r2SCAN meta-GGA gives a Zn atom (with a share of the trapped electrons; neighbours O at 2.02 and 2.14 Å; H at 1.75 Å; nearest metal Ga at 2.42 Å; 1.16 Å from the defect) at an O vacancy with one H 2.3 Å away (charge -1; as H on metal; the missing O was bonded to 2 Ga and 1 Zn; the metals nearest to the vacant site are Zn at 1.2 Å, Ga at 1.7 Å, Ga at 2.5 Å, Ga at 3.0 Å and Ga at 3.1 Å) in amorphous Ga-Zn oxide (Ga:Zn = 2:1) (remark: not checked against measurements; a learned potential made the glass; metals trap two of the electrons; without the cell's charged background, about 0.2 eV higher per unit of positive charge; with the core hole its sign may differ) an initial-state Zn 1s binding-energy shift (relative to its element's mean in the defect-free film) of 1.10 eV and an initial-state Zn 1s binding-energy shift (relative to the same atom without the defect) of 0.81 eV.
DD-RSH-CAM + a hydrogenic model with r²SCAN's band mass gives Se_Sb in Al₈SbAs₇ in F4̄3m (chemically ordered alloy) (remark: this method missed its lab check) a transition level above valence band (+1/0) of 1.75 eV and a transition level below conduction band (+1/0) of 0.03 eV.
PBEsol ΔSCF on r²SCAN+rVV10 geometries gives a Si atom (in C3H9Si; bonded to 3 C, and to O of the surface) of reacted SiMe3(NMe2) (split into C3H9Si (on O) and C3H9N (with CH3 from the slab, with no bond to the surface)) on α-cristobalite SiO₂(101) slab carrying 4.9 OCH₃ per nm² of surface (surface coverage 0.61 nm⁻²) (remark: its lab check passed, but had no case like this; other products may be lower) a core-level Si 2p3/2 binding energy (from the vacuum level of the adsorbate-free surface, calibrated to one measured line) of 105.49 eV and a core-level Si 2p3/2 binding-energy shift (relative to the substrate's own line) of -1.90 eV.
RPBE//rev-vdW-DF2 predicts that Si₂H₆(ads) → 2 SiH₃(ads) on Mo(321) with 5.4 preadsorbed Si atoms per nm² (1.11 nm² surface supercell) (remark: not checked against measurements; an adsorbate has partly split; it may split as it lands; an adsorbed state may be short-lived) has a reaction energy (each species adsorbed separately) of -0.88 eV.